DFT results

With PBEsol+DMFT, we obtain for a (101)-oriented surface of LaCr2P2 (space group I4/mmm, #139) (thickness t = 3.6 Å) a largest lasting magnetic moment of any d shell in the paramagnetic regime of 1.387 μB, a largest instantaneous d-shell magnetic moment of 2.476 μB and a quasiparticle mass enhancement factor m*/mb of 2.362. With PBEsol, we obtain for a tin-for-selenium substitution (SnSe) in NaCl-type CdSe (1 out of 16) a lattice constant a of 5.665 Å, a mean dopant–neighbour distance over the 6 closest atoms of 2.944 Å and a volume change per atom of 1.284 %. Calculations on the (110) surface of LiAlO2 (space group I41/amd) (5.5 Å film) with SCAN+rVV10 yield a theoretical direct band gap of 4.437 eV. With PET-OMat-S (machine-learned potential), we obtain for TiRuRhZn (space group F-43m) a min. optical phonon freq. at Γ (imag. as negative) of 170.7 cm-1. With r²SCAN, we obtain for a (001)-oriented surface of β-BiFeO3 (thickness t = 8.1 Å) (remark: not the ground state; doubtful) a surface formation energy of 0.69 J/m². Calculations on a (100)-oriented surface of TiAgIn (space group C2/m, #12) (thickness t = 7.1 Å) with r²SCAN (remark: doubtful) yield a spin polarization P close to the Fermi level of 31.72 %. Calculations on a neutral yttrium monovacancy (VY) (site 2 of 3) in Y5TeSe5 (space group P-1, #2) (33-atom supercell) with MGGAC yield a density of states N(E) averaged over approximately EF ± 0.4 eV of 0.294 states/eV per atom. Calculations on Ca3Pt3Ni2PdGe6 (space group F222, #22) with r²SCAN yield a density of states N(E) averaged over approximately EF ± 0.4 eV of 0.514 states/eV per atom and an excess enthalpy over a mechanical mixture of I-4m2 CaPtPdGe2 and I-4m2 CaPtNiGe2 of -7.55 meV/atom.